Calculated properties

| formula | space group | functional | result |
|---|---|---|---|
| La<sub>2</sub>AgAl<sub>3</sub> | Fmmm | r2SCAN meta-GGA | La-5d N(E<sub>F</sub>) per eV per La atom 1.27; La-4f N(E<sub>F</sub>) per eV per La atom 0.077; Ag-4d N(E<sub>F</sub>) per eV per Ag atom 0.089; Al-3p N(E<sub>F</sub>) per eV per Al atom 0.50 |
| HfNi<sub>9</sub>Si<sub>2</sub> | P4/mmm | r2SCAN meta-GGA | Hf-5d N(E<sub>F</sub>) per eV per Hf atom 0.062; Ni-3d N(E<sub>F</sub>) per eV per Ni atom 0.45; Si-3p N(E<sub>F</sub>) per eV per Si atom 0.13 |
| ordered Sr<sub>0.5</sub>Ca<sub>0.5</sub>IrN | P-4m2 | r2SCAN meta-GGA | Sr-4d N(E<sub>F</sub>) per eV per Sr atom 0.11; Ca-3d N(E<sub>F</sub>) per eV per Ca atom 0.10; Ir-5d N(E<sub>F</sub>) per eV per Ir atom 0.42; N-2p N(E<sub>F</sub>) per eV per N atom 0.19 |
| Mg17GaAl11 | Cm | r2SCAN meta-GGA | Ga-4s N(E<sub>F</sub>) per eV per Ga atom 0.087; Ga-4p N(E<sub>F</sub>) per eV per Ga atom 0.31; Al-3p N(E<sub>F</sub>) per eV per Al atom 0.31 |
| LuCu6O8Br | Fm-3m | r2SCAN meta-GGA | Lu-5d N(E<sub>F</sub>) per eV per Lu atom 0.009; Lu-4f N(E<sub>F</sub>) per eV per Lu atom 0.008; Cu-3d N(E<sub>F</sub>) per eV per Cu atom 0.13; Br-4p N(E<sub>F</sub>) per eV per Br atom 0.027; O-2p N(E<sub>F</sub>) per eV per O atom 0.13 |
| Ti<sub>5</sub>VC<sub>6</sub> | C2/m | r2SCAN meta-GGA | Ti-3d N(E<sub>F</sub>) per eV per Ti atom 0.23; V-3d N(E<sub>F</sub>) per eV per V atom 0.66; C-2p N(E<sub>F</sub>) per eV per C atom 0.14 |
| SrY<sub>4</sub>Se<sub>5</sub> | C2/m | r²SCAN+rVV10 | Sr-4d N(E<sub>F</sub>) per eV per Sr atom 0.24; Y-4d N(E<sub>F</sub>) per eV per Y atom 0.79; Se-4p N(E<sub>F</sub>) per eV per Se atom 0.059 |
| ordered Y<sub>2</sub>PSe<sub>0.75</sub>S<sub>0.25</sub> | R-3m | r2SCAN meta-GGA | Y-4d N(E<sub>F</sub>) per eV per Y atom 0.58; P-3p N(E<sub>F</sub>) per eV per P atom 0.072; Se-4p N(E<sub>F</sub>) per eV per Se atom 0.084; S-3p N(E<sub>F</sub>) per eV per S atom 0.074 |